First-principles data

compound & space group & system & functional & remark & ²⁹Si isotropic hyperfine coupling constant [MHz] & ²⁹Si anisotropic hyperfine parameter b (with A∥ = a + 2b) [MHz] \\
\hline
hafnon (hafnium orthosilicate) & - & Zn replacing Hf (Zn_{Hf}), charge -1, spin 1/2, about Cs symmetry, nucleus: Si with 4 O at 1.57 to 1.67 Å, 1.67 Å from the atom with the most spin & HSE06 & this charge is never the stable one; the isotropic part lacks core polarization & 28.3 & -0.78 \\
beta-silicon nitride & #176 & Rh in an interstitial position (Rhᵢ), charge 0, spin 1/2, about C1 symmetry, nucleus: Si with 4 N at 1.73 to 1.75 Å, 3.18 Å from the atom with the most spin & DD-PBE0 on HSE06 geometries & the isotropic part lacks core polarization & 2.00 & -0.42 \\
silicon & - & Zn–Cr complex (Zn_{Si}–Crᵢ), charge -1, spin 5/2, about C3v symmetry, nucleus: Si with 4 Si at 2.36 to 2.41 Å and 1 Cr at 2.77 Å, 2.77 Å from the atom with the most spin, mean of 3 alike & HSE06 & the isotropic part lacks core polarization & 1.50 & -1.27 \\
4H-silicon carbide & - & Cl–Ga complex (Cl_{C}–Ga_{Si}), 4H polytype, charge +1, spin 1/2, on the hexagonal site of C and the hexagonal site of Si, about Cs symmetry, nucleus: Si with 3 C at 1.83 Å, 1 Cl at 2.47 Å and 3 Si at 2.62 to 2.63 Å, with the most spin & HSE06 & the isotropic part lacks core polarization & -114 & -46.1 \\
sinoite (disilicon dinitride oxide) & - & Cr replacing Si (Cr_{Si}), charge +1, spin 1/2, about C1 symmetry, nucleus: Si with 1 O at 1.61 Å and 3 N at 1.71 to 1.76 Å, 2.97 Å from the atom with the most spin & DD-PBE0 on HSE06 geometries & the isotropic part lacks core polarization & -14.3 & -1.39 \\
alpha-quartz silicon dioxide & #154 & Hf–Zr complex (Hf_{Si}–Zr_{Si}), charge +1, spin 1/2, about C1 symmetry, nucleus: Si with 4 O at 1.60 to 1.62 Å, 3.28 Å from the atom with the most spin & DD-PBE0 on HSE06 geometries & the isotropic part lacks core polarization & 1.31 & -0.44 \\
tetragonal zirconium orthosilicate & #141 & F–vacancy complex (F_{O}–V_{O}), charge -2, spin 1/2, about Cs symmetry, nucleus: Si with 2 O at 1.73 Å and 1 Zr at 2.52 Å, 2.52 Å from the atom with the most spin & r2SCAN on HSE06 geometries & the isotropic part lacks core polarization & 84.1 & -15.2 \\